At the rev-vdW-DF2 level, SiH3SiH2 on Si-terminated NbSi2(10-12) with 7.8 preadsorbed CH3O per nm² (1.53 nm² cell) (remark: the surface itself rearranges; an adsorbed state may be short-lived) shows a shortest Si-Nb distance (adsorbate Si, surface Nb) of 2.70 Å, a nearest-neighbor distance from adsorbate Si to surface Si of 2.83 Å, a longest Si–H bond in the adsorbed species of 1.51 Å and a Si–Si bond distance in the adsorbate of 2.38 Å.